{"compound": "fluorinated monoclinic HfO2(001), with 7.6 bridging F per nm²", "system": "surface Hf atom (bonded to 4 O and 2 F, and to F of the adsorbate; 1.0 Å below the adsorbate-free surface's top heavy atom) beside intact adsorbed MoF6, coverage 0.95 per nm²", "method": "r2SCAN ΔSCF on r2SCAN+rVV10 geometries", "remark": "its lab check passed, but had no case like this; one of several forms of this termination; the surface is metastable, as it has a lower form; partly dissociated, with a bond stretched by over 18%; at best metastable, as a reacted form is lower; less sure for a transition metal in a compound", "hafnium 4f7/2 core-electron binding energy shift (ΔCEBE) from the same level in the substrate [eV]": 0.92, "Hf 4f7/2 initial-state shift vs. the substrate line [eV]": 0.66, "ΔBE_final(Hf 4f7/2) vs. substrate peak [eV]": 0.26}